Computed values

## atomic Br adsorbed on Al-terminated Al3Ta(110) precovered with 9.3 C per nm², 1.4 nm² cell
rev-vdW-DF2 results
remark: the surface itself rearranges; the layer has a lower arrangement that the search missed; the search may have missed a lower arrangement of the layer; may include a further rebuilding of the surface
shortest Br–Al bond length between adsorbate and surface: 2.49 Å